Formula; Case; Theory; Remark; Molecular adsorption energy (negative if bound) [eV]
amorphous HfO2 with 6.7 OH per nm²; "tetrakis(dimethylamido)hafnium adsorbed on a full inhibitor layer of 1-octanethiol (bound by OctSH + OH* → C8H17S* + H2O; 4.2 per nm²), less one molecule per cell,, 1.19 nm² cell"; HSE06-D3(BJ)//r²SCAN+rVV10; "not checked against measurements; one patch of a glass that a learned potential made"; -0.77
Cu(111) (clean surface); "tricarbonyl(1,3-cyclohexadiene)ruthenium adsorbed on a full inhibitor layer of pyridine (bound by pyridine → C5H4N* + ½ H2; 4.7 per nm²), 1.48 nm² supercell"; optB88-vdW//r²SCAN+rVV10; not checked against measurements; -0.57
(2×2)-O/Ru(0001) with 1/4 ML of O at hcp sites; "tricarbonyl(trimethylenemethane)ruthenium adsorbed on a full inhibitor layer of aniline (bound by aniline → C6H6N* + ½ H2; 4.0 per nm²), 1.76 nm² supercell"; optB88-vdW//r²SCAN+rVV10; not checked against measurements; -0.63
amorphous SiO2 surface bearing 4.1 OH groups per nm²; "(tert-butylimido)tris(dimethylamido)tantalum adsorbed on a full inhibitor layer of (dimethylamino)trimethylsilane (bound by SiMe3(NMe2) + H* → SiC3H9* + C2H7N; 2.8 per nm²), 1.45 nm² supercell"; HSE06-D3(BJ)//r²SCAN+rVV10; "not checked against measurements; one patch of a glass that a learned potential made; the slab has a lower form"; -0.76
bare W(110); "Si2Cl6 adsorbed on a full inhibitor layer of aniline (bound by aniline → C6H6N* + ½ H2; 2.7 per nm²), less one molecule per cell,, 1.48 nm² cell"; optB88-vdW//r²SCAN+rVV10; not checked against measurements; -0.91
bare TiN(100); "Mo(CO)6 adsorbed on a full inhibitor layer of HCOOH (bound by HCOOH → CHO2* + ½ H2; 5.6 per nm²), 1.78 nm² cell"; optB88-vdW//r²SCAN+rVV10; "not checked against measurements; its electronic state is in doubt"; -0.42
amorphous Si3N4 with 4.3 NH2 and 4.3 NH per nm², carrying the product of RuCpEt(CO)2 → RuC9H10O2* (with new covalent bonds); H2 adsorbed, 1.16 nm² supercell; optB88-vdW//r²SCAN+rVV10; "not checked against measurements; one patch of a glass that a learned potential made; the reference surface relaxed to a lower form; the slab has a lower form"; -0.12
wurtzite CoO(0001) with 5.7 bridging OH per nm² (a model of cobalt's native oxide); "tetrakis(dimethylamido)hafnium adsorbed on a full inhibitor layer of butylphosphonic acid (bound by BuPO3H2 → PC4H10O3* + H*; 2.8 per nm²), 1.40 nm² cell"; r²SCAN+rVV10; not checked against measurements; -0.98